Simulation summary

r2SCAN run on Ga₃Y₂ in I4/mmm, no. 139 finished: spin polarisation of the current, negative for the minority spin = 0.00 %, lowest plasma frequency of any direction = 3.00 eV, highest plasma frequency of any direction = 6.21 eV, resistivity times mean free path = 15.0 10⁻¹⁶ Ω m², resistivity times mean free path, along the best axis = 11.9 10⁻¹⁶ Ω m², resistivity times mean free path, along the worst axis = 31.0 10⁻¹⁶ Ω m²
r2SCAN run on Zr₅GeSb₃ in P6₃/mcm, no. 193 finished: spin polarisation of the current, negative for the minority spin = 0.00 %, lowest plasma frequency of any direction = 2.44 eV, highest plasma frequency of any direction = 3.27 eV, resistivity times mean free path = 25.8 10⁻¹⁶ Ω m², resistivity times mean free path, along the best axis = 18.5 10⁻¹⁶ Ω m², resistivity times mean free path, along the worst axis = 32.2 10⁻¹⁶ Ω m²
r²SCAN+rVV10 run on WC-type HfS in P6̄m2, no. 187 finished: spin polarisation of the current, negative for the minority spin = 0.00 %, root-mean-square Fermi velocity = 3.40 10⁵ m/s, lowest plasma frequency of any direction = 0.91 eV, resistivity times mean free path = 202.3 10⁻¹⁶ Ω m², resistivity times mean free path, along the best axis = 176.7 10⁻¹⁶ Ω m², resistivity times mean free path, along the worst axis = 218.2 10⁻¹⁶ Ω m²
r2SCAN run on Co3Ga2Ge in Cmmm finished: spin polarisation of the current, negative for the minority spin = 43 %, lowest plasma frequency of any direction = 5.17 eV, highest plasma frequency of any direction = 5.73 eV, resistivity times mean free path = 10.5 10⁻¹⁶ Ω m², resistivity times mean free path, along the best axis = 9.8 10⁻¹⁶ Ω m², resistivity times mean free path, along the worst axis = 12.0 10⁻¹⁶ Ω m²
r2SCAN run on YRuCu in Imma finished: spin polarisation of the current, negative for the minority spin = 0.00 %, lowest plasma frequency of any direction = 3.45 eV, highest plasma frequency of any direction = 5.43 eV, resistivity times mean free path = 13.2 10⁻¹⁶ Ω m², resistivity times mean free path, along the best axis = 8.0 10⁻¹⁶ Ω m², resistivity times mean free path, along the worst axis = 19.9 10⁻¹⁶ Ω m²
r²SCAN+rVV10 run on Ta₂KSe₄ in Pm, no. 6 finished: spin polarisation of the current, negative for the minority spin = 0.00 %, root-mean-square Fermi velocity = 2.23 10⁵ m/s, lowest plasma frequency of any direction = 0.71 eV, resistivity times mean free path = 84.4 10⁻¹⁶ Ω m², resistivity times mean free path, along the best axis = 48.3 10⁻¹⁶ Ω m², resistivity times mean free path, along the worst axis = 153.8 10⁻¹⁶ Ω m²
r2SCAN run on Hf₂S₃ in C2/m, no. 12 finished: spin polarisation of the current, negative for the minority spin = 0.00 %, lowest plasma frequency of any direction = 3.26 eV, highest plasma frequency of any direction = 4.66 eV, resistivity times mean free path = 17.2 10⁻¹⁶ Ω m², resistivity times mean free path, along the best axis = 14.5 10⁻¹⁶ Ω m², resistivity times mean free path, along the worst axis = 24.5 10⁻¹⁶ Ω m²
r²SCAN+D4 run on triclinic Bi₂Rh finished: spin polarisation of the current, negative for the minority spin = 0.00 %, root-mean-square Fermi velocity = 4.37 10⁵ m/s, lowest plasma frequency of any direction = 1.43 eV, highest plasma frequency = 2.29 eV, resistivity times mean free path = 70.3 10⁻¹⁶ Ω m², resistivity times mean free path, along the best axis = 55.1 10⁻¹⁶ Ω m²
r²SCAN+rVV10 run on Rh3Pb2S2 in R-3m finished: spin polarisation of the current, negative for the minority spin = 0.00 %, root-mean-square Fermi velocity = 3.42 10⁵ m/s, lowest plasma frequency of any direction = 2.79 eV, resistivity times mean free path = 22.1 10⁻¹⁶ Ω m², resistivity times mean free path, along the best axis = 21.1 10⁻¹⁶ Ω m², resistivity times mean free path, along the worst axis = 24.4 10⁻¹⁶ Ω m²
r²SCAN+rVV10 run on Pt₂Sc₃ in P3̄m1, no. 164 finished: spin polarisation of the current, negative for the minority spin = 0.00 %, root-mean-square Fermi velocity = 4.98 10⁵ m/s, lowest plasma frequency of any direction = 3.84 eV, resistivity times mean free path = 16.4 10⁻¹⁶ Ω m², resistivity times mean free path, along the best axis = 15.1 10⁻¹⁶ Ω m², resistivity times mean free path, along the worst axis = 17.1 10⁻¹⁶ Ω m²
r2SCAN run on W3Al2Si4 in C2 finished: spin polarisation of the current, negative for the minority spin = 0.00 %, lowest plasma frequency of any direction = 2.08 eV, highest plasma frequency of any direction = 3.68 eV, resistivity times mean free path = 24.2 10⁻¹⁶ Ω m², resistivity times mean free path, along the best axis = 16.3 10⁻¹⁶ Ω m², resistivity times mean free path, along the worst axis = 33.2 10⁻¹⁶ Ω m²
r2SCAN run on W₂C in Pbcn, no. 60 finished: spin polarisation of the current, negative for the minority spin = 0.00 %, lowest plasma frequency of any direction = 4.27 eV, highest plasma frequency of any direction = 5.36 eV, resistivity times mean free path = 10.8 10⁻¹⁶ Ω m², resistivity times mean free path, along the best axis = 9.3 10⁻¹⁶ Ω m², resistivity times mean free path, along the worst axis = 14.5 10⁻¹⁶ Ω m²